Calculated properties

r2SCAN+U run on MnTl2F8 (space group P-1, #2) finished: total DOS at the Fermi energy calculated with SOC = 0.06 per eV per atom
r²SCAN run on PtLa3Ge (space group Pnma, #62) finished: total DOS at the Fermi energy calculated with SOC = 0.84 per eV per atom
r²SCAN run on NiMnHf4P2 (space group Pm, #6) finished: total DOS at the Fermi energy calculated with SOC = 0.41 per eV per atom, cohesive energy E_c including the spin-orbit interaction = 5.72 eV/atom
r2SCAN+rVV10 run on Sn3AgRb2S8 (space group R3m, #160) finished: total DOS at the Fermi energy calculated with SOC = 0.14 per eV per atom
r²SCAN run on ZrPt7Si2 (space group I4/mmm) finished: total DOS at the Fermi energy calculated with SOC = 0.23 per eV per atom, cohesive energy E_c including the spin-orbit interaction = 5.99 eV/atom
r²SCAN run on TaZr2MgN4 (space group P2/m, #10) finished: total DOS at the Fermi energy calculated with SOC = 0.26 per eV per atom, cohesive energy E_c including the spin-orbit interaction = 6.53 eV/atom
r2SCAN+rVV10 run on BiPbPdRb (space group R3m, #160) finished: total DOS at the Fermi energy calculated with SOC = 0.23 per eV per atom
r²SCAN run on Pt7Pd2La3 (space group R-3m, #166) finished: total DOS at the Fermi energy calculated with SOC = 0.70 per eV per atom
r²SCAN run on Sn4Pd15Te (space group P4/mmm, #123) finished: total DOS at the Fermi energy calculated with SOC = 0.27 per eV per atom
r²SCAN run on SnAl2Au2 (space group P63/mmc, #194) finished: total DOS at the Fermi energy calculated with SOC = 0.24 per eV per atom
r²SCAN run on Au2Ag2PtPd2 (space group C2/m, #12) finished: total DOS at the Fermi energy calculated with SOC = 0.41 per eV per atom
r²SCAN run on GaIr2YSi (space group P4/nmm, #129) finished: total DOS at the Fermi energy calculated with SOC = 0.53 per eV per atom